DFT results

compound & theory & remark & result \\
\hline
RuGa/Ge(110) contact & r2SCAN & - & interfacial energy per unit area (γ_int) 0.66 J/m2 \\
a-Ta₀.₈Tb₀.₂O₂.₃ in contact with 4H-SiC & r²SCAN with hybrid band edges & a learned potential made the glass; 4f levels left out & ΔE_v (hole barrier) 2.298 eV \\